Simulation summary

formula, space group, case, functional, result
fergusonite YTaO₄, "C2/c, No. 15", P = 4.5 GPa, MACE-MPA-0 (machine-learned potential), wavenumber of the lowest-lying optical phonon at the Brillouin zone centre (negative if imaginary) 112.8 cm⁻¹
MgZn₃Se₂Te₂, "Amm2, No. 38", -, vdW-DF3-opt1, orientationally averaged effective hole mass (harmonic average) 0.226 m_e
Ti4BO, P2/m, -, DFT (PBEsol), average nearest-neighbor distance at the 6-coordinate B site 2.159 Å
Zn₂SnSiP₄, "I4̄, No. 82", -, r²SCAN+D3(BJ), ΔHf -0.32 eV atom⁻¹